First-principles data

1. hexagonal rubidium magnesium trifluoride in P6₃/mmc, hexagonal, Mg-site Li (LiMg), 4f (1/3, 2/3, z) with z = 0.65: r2SCAN with HSE06 band edges (remark: further charges may be stable) unpaired electron number in the q = 0 state 1, unpaired electron number in the q = -1 state 0.00